r²SCAN-L gives In2STeSe in Cc (remark: doubtful) a hole mass (harmonic mean over directions) of 0.549 m_e.

PBEsol gives CsRbAuSb in P2_1/m a hole mass (harmonic mean over directions) of 1.227 m_e, a shear modulus (Hill average) of 6.29 GPa, a Young's modulus (Hill average) of 16.64 GPa, a Poisson's ratio (Hill average) of 0.324 and a longitudinal speed of sound in a polycrystal of 2.036 km/s.

revTPSS predicts that InGaTeS5 in P1 (remark: doubtful) has a hole mass (harmonic mean over directions) of 1.882 m_e.

PBEsol predicts that NaIn3P2Se2 in P-4m2 has a hole mass (harmonic mean over directions) of 0.298 m_e, a shear modulus (Hill average) of 10.63 GPa, a Young's modulus (Hill average) of 29.49 GPa, an elastic constant C11 of 81.51 GPa and an elastic constant C12 of 17.36 GPa.

LDA predicts that KAlSiO4 in I-4 has a hole mass (harmonic mean over directions) of 2.357 m_e.

PBEsol gives Ga4Se2Te3S in P1 (remark: doubtful) a hole mass (harmonic mean over directions) of 0.711 m_e.

SG4 gives Ag2ZnGeS4 in I-42m a hole mass (harmonic mean over directions) of 0.278 m_e.

TASK predicts that AgAuAl2O4 in P-6m2 has a hole mass (harmonic mean over directions) of 0.488 m_e.

PBEsol predicts that Li2LaInO4 in I-42m (remark: doubtful) has a hole mass (harmonic mean over directions) of 2.990 m_e.

AM05 gives IrGaS in Pmn2_1 a hole mass (harmonic mean over directions) of 0.309 m_e.

r²SCAN+D3(BJ)-ATM predicts that Ba2AlNbO6 in Fm-3m (remark: doubtful) has a hole mass (harmonic mean over directions) of 1.233 m_e.

MVS gives Ca4AsSe2Cl in I4/mmm (remark: doubtful) a hole mass (harmonic mean over directions) of 0.753 m_e.

PBEsol gives LaHTe2 in P2_1/m (remark: doubtful) a hole mass (harmonic mean over directions) of 0.641 m_e.

PBEsol gives NaLiTe in P42/mmc a hole mass (harmonic mean over directions) of 0.558 m_e, a shear modulus (Hill average) of 11.18 GPa, a Young's modulus (Hill average) of 28.95 GPa, an elastic constant C11 of 41.51 GPa and an elastic constant C12 of 13.55 GPa.

r²SCAN predicts that MgHgGe2As3P in P1 has a hole mass (harmonic mean over directions) of 0.145 m_e.

r²SCAN gives ZnGeAsSb in Cc a hole mass (harmonic mean over directions) of 0.053 m_e.